| Compound | Symmetry | Case | Theory | Result |
|---|---|---|---|---|
| orthorhombic TaWMo | Fmm2 | -3% biaxial strain in the (001) plane | EAM (force field) | elastic strain energy 44.20 meV/atom; average of the two in-plane principal stresses (tension taken as positive) -15.21 GPa |
| tetragonal Sr₂ZrSnO₆ | I4/m | -0.75% biaxial strain in the (001) plane | PET-MAD-S 1.6 (machine-learned potential) | elastic strain energy 1.376 meV/atom; average of the two in-plane principal stresses (tension taken as positive) -2.173 GPa |
| CuC5N3H4S | P21 | -1% biaxial strain in the (001) plane | PBE+D3(BJ) | elastic strain energy 0.317 meV/atom; average of the two in-plane principal stresses (tension taken as positive) -0.342 GPa |
| rhombohedral Zn₂SnGeO₆ | R3 | -3% biaxial strain in the (0001) plane | SevenNet-l3i5 (machine-learned potential) | elastic strain energy 23.47 meV/atom; average of the two in-plane principal stresses (tension taken as positive) -11.86 GPa |
| 21R-SiC | - | +1.6% biaxial strain in the (0001) plane | PET-OMat-S (machine-learned potential) | elastic strain energy 9.103 meV/atom; average of the two in-plane principal stresses (tension taken as positive) 8.424 GPa |
| monoclinic B₂NP | Cm | -2.4% uniaxial strain along [001] | PBE+D3 | elastic strain energy 7.053 meV/atom; uniaxial stress σ (positive in tension) -9.369 GPa |
| Mg3CuCl8 | - | sheet, -0.8% biaxial strain in its plane | SevenNet-l3i5 (machine-learned potential) | elastic strain energy 0.706 meV/atom; average in-plane stress (tensile positive) -0.378 N/m |
| epsilon-FeSi | - | +0.5% biaxial strain in the (111) plane | MACE-MPA-0 (machine-learned potential) | elastic strain energy 0.638 meV/atom; average of the two in-plane principal stresses (tension taken as positive) 1.906 GPa |
| lonsdaleite Si | - | -1.5% biaxial strain in the (0001) plane | modified Tersoff (force field) | elastic strain energy 6.545 meV/atom; average of the two in-plane principal stresses (tension taken as positive) -3.566 GPa |
| MoS2 | - | sheet, -1.6% uniaxial strain in its plane, at right angles to a shortest lattice vector | GFN1-xTB (tight binding) | elastic strain energy 2.023 meV/atom; uniaxial membrane stress (negative in compression) -1.327 N/m |
| Cd2Os2O7 | Fd-3m | -3% uniaxial strain along [111] | PET-OMAD-S (machine-learned potential) | elastic strain energy 8.317 meV/atom; uniaxial stress σ (positive in tension) -7.250 GPa |
| tetragonal CsScBr₂Cl | P4/mmm | +0.75% biaxial strain in the (110) plane | PET-MAD-S 1.6 (machine-learned potential) | elastic strain energy 0.597 meV/atom; average of the two in-plane principal stresses (tension taken as positive) 0.412 GPa |